{"formula": "La2O2BrCl", "sg": "P4mm", "xc": "DFT-r2SCAN", "net magnetic moment μ [μ_B/atom]": 0.00}